Computed values

Task: estimate the Boltzmann equation in PET-MAD, on a structure that the potential relaxed and DFT didn't, with Y's mass set to 175 result for Li3Y3Mo2O12 [No. 230] (temperature: 300, mass of: Y, mass: 175.0).
Answer: average κL at 300 K (MLIP, BTE, one element's mass modified) 2.97 W/m·K, phonon thermal conductivity κph in the best heat-conducting direction at 300 K with the mass of one atomic species altered (Boltzmann transport, machine learning interatomic potential) 2.97 W/m·K, lattice thermal conductivity along the least conductive direction at 300 K (BTE, machine-learned potential, atomic mass of one element changed) 2.97 W/m·K, ratio of κph along the most conductive direction to that along the least conductive at 300 K with one element assigned a different mass (Boltzmann transport, ML force field) 1.00, MLIP-BTE mean phonon thermal conductivity κph at 300 K with no isotopic disorder and the atomic mass of one element replaced 2.98 W/m·K and MLIP-BTE average phonon linewidth normalized by frequency at 300 K with mass substitution on one element 4.33 %

Task: estimate the r2SCAN result for Ba2CeO4 [No. 189].
Answer: shear modulus μ 41 GPa and modulus of elasticity 106 GPa

Q: What does r2SCAN give for LiMg4Cd2Ga [No. 140]?
A: The total magnetic moment per atom is 0.0 μB per atom.

Task: estimate the r²SCAN+rVV10 result for ordered Hg0.75Zn0.25Au2O4 [No. 81].
Answer: energy relative to competing phases 22 meV per atom

Q: What does PBEsol give for wurtzite Ge0.5Si0.5 (temperature: 300)?
A: The κL along the c axis at 300 K from the phonon BTE with PBEsol is 81.95 W/m·K.

Q: What does r2SCAN give for BiGaO3 [No. 38]?
A: The mass per unit volume is 7.89 g/cc and the E_coh per atom is 4.38 eV/atom.

Task: estimate the r2SCAN result for a BaMn2Ge2(105) slab [No. 139].
Answer: surface energy per unit area 0.9 J/m2

Task: estimate the r²SCAN+U+rVV10 result for Cu2BeO3 [Pmmn].
Answer: total magnetic moment per atom 0.0 μB per atom

Q: What does r2SCAN give for Ag3Cd2In [No. 13]?
A: The total magnetic moment per atom is 0.0 μB per atom.

Task: estimate the r2SCAN result for a FeNi2(311) slab [No. 65].
Answer: surface energy per unit area 2.2 J/m2

Q: What does phonons alone in PBEsol, with the spins held in order, at 300 K give for FeNi2Cu [P4/mmm]?
A: The ρph(300 K) is 3.06 μΩ cm and the phonon-limited electron mean free path at 300 K is 47.3 nm.

Q: What does r2SCAN give for the (110) surface of rutile PtO2 [P42/mnm]?
A: The WF is 6.9 eV.

Task: estimate the r2SCAN result for ordered Hf0.5Ti0.5Os [No. 225].
Answer: bulk modulus B 246 GPa

Task: estimate the r2SCAN result for Si12BC11 [No. 156].
Answer: formation energy -0.2 eV/atom

Task: estimate the optB88-vdW result for Ta2W3Si10 [No. 139].
Answer: formation energy -0.2 eV/atom

Q: What does r2SCAN give for Sr2La4Bi3O4Te [No. 123]?
A: The bulk modulus B is 53 GPa.

Q: What does Boltzmann equation in PET-MAD, on a structure that the potential relaxed and DFT didn't give for PtSiS [No. 29] (temperature: 300)?
A: The average phonon thermal conductivity at 300 K from Boltzmann transport with an ML potential is 36.25 W/m·K, the κph at 300 K along the most thermally conductive direction, from the BTE using a machine learning potential (MLP) is 41.66 W/m·K, the lowest principal lattice thermal conductivity (LTC) at 300 K from a phonon BTE calculation with a machine learning potential (MLP) is 26.80 W/m·K, the max-to-min anisotropy ratio of the phonon thermal conductivity at 300 K from BTE calculations with a machine-learned force field is 1.55, the average isotopically pure lattice thermal conductivity at 300 K (BTE, machine-learning potential) is 37.43 W/m·K and the mean relative phonon linewidth at 300 K (BTE, machine-learning potential) is 0.26 %.

Task: estimate the Boltzmann equation in PET-MAD, on a structure that the potential relaxed and DFT didn't result for Lu2O2(O2) [No. 12] (temperature: 300).
Answer: average phonon thermal conductivity at 300 K from Boltzmann transport with an ML potential 15.99 W/m·K, κph at 300 K along the most thermally conductive direction, from the BTE using a machine learning potential (MLP) 17.44 W/m·K, lowest principal lattice thermal conductivity (LTC) at 300 K from a phonon BTE calculation with a machine learning potential (MLP) 13.13 W/m·K, max-to-min anisotropy ratio of the phonon thermal conductivity at 300 K from BTE calculations with a machine-learned force field 1.33, average isotopically pure lattice thermal conductivity at 300 K (BTE, machine-learning potential) 16.00 W/m·K and mean relative phonon linewidth at 300 K (BTE, machine-learning potential) 1.41 %

Task: estimate the evGW0 result for BeTe [No. 186].
Answer: computed energy band gap 3.5 eV
When BeTe (zinc blende, F-43m) is measured, the band gap is 2.8 eV (300 K, indirect, optical reflection).

Task: estimate the r2SCAN result for Li3La2BiTe2O12 [No. 98].
Answer: cell volume per atom 13 A^3/atom

Task: estimate the r²SCAN+rVV10 result for InAlP2 [I-42d].
Answer: cell volume per atom 23 A^3/atom

Task: estimate the r²SCAN+D4 result for PtAl2V2Te7 [No. 160].
Answer: computed energy band gap 0.3 eV

Task: estimate the time-dependent LDA result for Si.
Answer: main peak position of the TDDFT energy-loss function 16.7 eV

Q: What does phonons alone in r²SCAN, at 300 K give for ScCoB2 [Cmcm] (spin-orbit: if heavy)?
A: The r2SCAN electron-phonon resistivity at 300 K, SOC-corrected where applicable is 18.00 μΩ cm and the r2SCAN electron mean free path at 300 K, including any spin-orbit correction is 6.9 nm.

Q: What does r²SCAN+U, with HSE06's ε∞ give for Ca4CrV3O12 [No. 2]?
A: The static dielectric constant ε0 is 64.

Q: What does strained cells' stresses (r²SCAN+rVV10) give for AcAs [No. 225] (temperature: 300, bands: hse06, carriers: holes, doping: 19)?
A: The longitudinal elastic constant supplied to AMSET is 122 GPa.

Q: What does r2SCAN give for Al4Si3O12 [No. 122]?
A: The total magnetic moment per atom is 0.0 μB per atom.

Task: estimate the r²SCAN+D4 result for GeSe [No. 36].
Answer: mass per unit volume 5.42 g/cc and energy relative to competing phases 55 meV per atom
Experiment gives GeSe (orthorhombic, Pnma) a density of 5.529 g/cm³.

Q: What does r²SCAN, of the electrons alone, at long wavelengths give for KIO3 [No. 161]?
A: The birefringence is 0.138 and the refractive index n is 1.814.
In the lab, KIO3 (triclinic, P1) shows a refractive index of 1.8343 (single crystal, at 589 nm, greatest principal value, 298 K).

Task: estimate the r2SCAN result for Ni2CrWO8 [No. 51].
Answer: mass per unit volume 5.54 g/cc, energy relative to competing phases 47 meV per atom and E_coh per atom 5.40 eV/atom

Q: What does r2SCAN give for CoNi4 [No. 87]?
A: The cell volume per atom is 11 A^3/atom.

Q: What does r2SCAN give for the (101) surface of Mn8InSn3S16 [Pmmm]?
A: The surface energy per unit area is 0.4 J/m2.